Computed values

diamond cubic elemental silicon, Al–O complex (Al_Si–O_i), charge 0, spin 1/2, about Cs symmetry, nucleus: Si with 4 Si at 2.36 to 2.37 Å, 3.66 Å from the atom with the most spin, mean of 2 alike by DD-PBE0 on HSE06 geometries (remark: this charge is never the stable one; probably depends on the cell's size; sensitive to the k-mesh) → integrated spin magnetization in the atom's Voronoi volume 0.022 electrons